Calculated properties

With r²SCAN+rVV10, we obtain for Al$_2$BiP (I$\bar{4}$2d) (T/K = 600) a lattice thermal conductivity within one 100 nm grain (a) of 3.4 W/(m K), a lattice thermal conductivity within one 100 nm grain (b) of 3.4 W/(m K) and a lattice thermal conductivity within one 100 nm grain (c) of 3.1 W/(m K).